Computed values

[RPBE on rescaled r²SCAN geometries] Ti2AlC (titanium aluminum carbide) in P63/mmc, #194, B bound to the C vacancy, B next to 6 Ti (remark: not checked against measurements): vacancy trapping energy of interstitial boron neglecting zero-point energy (positive when trapping is favorable) = 1.95 eV, B–vacancy binding energy (relative to interstitial B, positive for attraction, with r2SCAN ZPE correction) = 1.90 eV
[PBEsol on rescaled r²SCAN geometries] intermetallic CuAl2 in I4/mcm, #140, B bound to the Al vacancy, B next to 4 Al and 4 Cu (remark: not checked against measurements): vacancy trapping energy of interstitial boron neglecting zero-point energy (positive when trapping is favorable) = 0.60 eV, B–vacancy binding energy (relative to interstitial B, positive for attraction, with r2SCAN ZPE correction) = 0.62 eV
[r2SCAN] intermetallic RhAl in Pm-3m, #221, B bound to the Al vacancy, B next to 4 Rh and 1 Al (remark: not checked against measurements): vacancy trapping energy of interstitial boron neglecting zero-point energy (positive when trapping is favorable) = 2.84 eV, E_bind(B_i–vacancy) incl. ZPE (attraction positive) = 2.90 eV
[r²SCAN+rVV10 on rescaled r²SCAN geometries] TiC (titanium carbide) in Fm-3m, #225, B bound to the C vacancy, B next to 6 Ti (remark: not checked against measurements): vacancy trapping energy of interstitial boron neglecting zero-point energy (positive when trapping is favorable) = 1.57 eV, B–vacancy binding energy (relative to interstitial B, positive for attraction, with r2SCAN ZPE correction) = 1.59 eV
[r2SCAN] Ni3Si (nickel silicide) in Pm-3m, #221, B bound to the Ni vacancy, B next to 8 Ni and 4 Si (remark: not checked against measurements): vacancy trapping energy of interstitial boron neglecting zero-point energy (positive when trapping is favorable) = 1.49 eV, E_bind(B_i–vacancy) incl. ZPE (attraction positive) = 1.58 eV
[r2SCAN] TiAl3 in I4/mmm, B trapped at a vacancy of Al, the lowest of the inequivalent Al sites, B next to 4 Ti and 8 Al (remark: not checked against measurements): vacancy trapping energy of interstitial boron neglecting zero-point energy (positive when trapping is favorable) = 1.76 eV, E_bind(B_i–vacancy) incl. ZPE (attraction positive) = 1.80 eV
[r2SCAN] TiSi in Pnma, B trapped at a vacancy of Si, B next to 2 Si and 7 Ti (remark: not checked against measurements): vacancy trapping energy of interstitial boron neglecting zero-point energy (positive when trapping is favorable) = 3.73 eV, E_bind(B_i–vacancy) incl. ZPE (attraction positive) = 3.76 eV
[r²SCAN+rVV10 on rescaled r²SCAN geometries] RuSi (ruthenium silicide) in Pm-3m, #221, B bound to the Si vacancy, B next to 4 Ru and 1 Si (remark: not checked against measurements): vacancy trapping energy of interstitial boron neglecting zero-point energy (positive when trapping is favorable) = 1.54 eV, B–vacancy binding energy (relative to interstitial B, positive for attraction, with r2SCAN ZPE correction) = 1.58 eV
[r2SCAN] TaC (tantalum carbide) in Fm-3m, #225, B bound to the Ta vacancy, B next to 3 C (remark: not checked against measurements): vacancy trapping energy of interstitial boron neglecting zero-point energy (positive when trapping is favorable) = 3.18 eV, E_bind(B_i–vacancy) incl. ZPE (attraction positive) = 3.20 eV
[r2SCAN] intermetallic RuAl in Pm-3m, #221, B bound to the Ru vacancy, B next to 7 Ru and 1 Al, one Al atom moved from its own site to a site of Ru (remark: not checked against measurements): vacancy trapping energy of interstitial boron neglecting zero-point energy (positive when trapping is favorable) = 0.83 eV, E_bind(B_i–vacancy) incl. ZPE (attraction positive) = 0.91 eV
[RPBE on rescaled r²SCAN geometries] Mo in Im-3m, B trapped at a vacancy, B next to 13 Mo (remark: not checked against measurements): vacancy trapping energy of interstitial boron neglecting zero-point energy (positive when trapping is favorable) = 2.35 eV, B–vacancy binding energy (relative to interstitial B, positive for attraction, with r2SCAN ZPE correction) = 2.44 eV
[RPBE on rescaled r²SCAN geometries] Ir in Fm-3m, #225, B–vacancy complex, B next to 5 Ir (remark: not checked against measurements): vacancy trapping energy of interstitial boron neglecting zero-point energy (positive when trapping is favorable) = 0.93 eV, B–vacancy binding energy (relative to interstitial B, positive for attraction, with r2SCAN ZPE correction) = 0.96 eV
[RPBE on rescaled r²SCAN geometries] TaN (tantalum nitride) in P-6m2, #187, B bound to the N vacancy, B next to 6 Ta (remark: not checked against measurements): vacancy trapping energy of interstitial boron neglecting zero-point energy (positive when trapping is favorable) = 7.04 eV, B–vacancy binding energy (relative to interstitial B, positive for attraction, with r2SCAN ZPE correction) = 7.03 eV
[r²SCAN+rVV10 on rescaled r²SCAN geometries] intermetallic OsAl in Pm-3m, #221, B bound to the Al vacancy, B next to 8 Os and 6 Al (remark: not checked against measurements; the lone vacancy reconstructs, with one Os atom moved from its own site to a site of Al): vacancy trapping energy of interstitial boron neglecting zero-point energy (positive when trapping is favorable) = 2.17 eV, B–vacancy binding energy (relative to interstitial B, positive for attraction, with r2SCAN ZPE correction) = 2.27 eV